DFT results

PBE run on wurtzite gallium monophosphide in P63mc finished: G_VRH = 48.36 GPa, E_VRH = 120.4 GPa, second-order elastic constant C11 = 149.2 GPa, second-order elastic constant C12 = 50.45 GPa, second-order elastic constant C13 = 34.30 GPa [observed: GaP (F-43m): shear modulus 56 GPa (polycrystal, 298 K), Young's modulus 140 GPa]
MS2 run on VSnS4 in Cmmm, at a pressure of 1 GPa finished: density of states within about 0.2 eV of the Fermi energy = 0.247 states/eV per atom, spin polarisation in the vicinity of the Fermi level = 65.48 %, maximum local spin moment = 1.286 μ_B
CHGNet 0.3.0 (machine-learned potential) run on HfTiGe2Si2 in F222, (010) in-plane biaxial strain of +1.6%, no out-of-plane cell relaxation finished: strain-induced change in total energy = 6.599 meV per atom, ⟨σ_∥⟩ (tension positive) = 3.513 GPa
PBEsol run on InGaSSe, isolated sheet, under an in-plane biaxial strain of -1% (remark: doubtful) finished: conduction band minimum below the vacuum level = 4.3 eV
PET-MAD-S 1.6+D3(BJ) (machine-learned potential) run on Sc2YAl2N5 in R-3m finished: compression modulus = 208 GPa
EAM (force field) run on CoAg3 in R-3m finished: compression modulus = 120 GPa
PBE run on MgZn3O4 in I-42m, -1.5% isotropic strain within the (100) plane finished: c-axis lattice parameter = 9.101 Å, D_calc = 4.832 g cm⁻³, average nearest-neighbor distance ⟨d_NN⟩ = 1.986 Å, shortest O–neighbor distance in the first coordination shell = 1.978 Å, longest O–neighbour distance in the first coordination sphere = 2.002 Å, strain component in the direction normal to (100) = 2.141 %
r²SCAN+D3(BJ)-ATM run on Sr2CaTi3O9 in P4/mmm finished: atomic volume = 12 Å³/atom